AgAl5 intermetallic [C2/m] by r2SCAN -> avg. NN distance at the Ag site (12 neighbors) 2.844 Å
nickel silver antimonide Ni4AgSb [C2/m] by r2SCAN -> avg. NN distance at the Ag site (12 neighbors) 2.658 Å
PdAg intermetallic [C2/m] by r2SCAN -> avg. NN distance at the Ag site (12 neighbors) 2.834 Å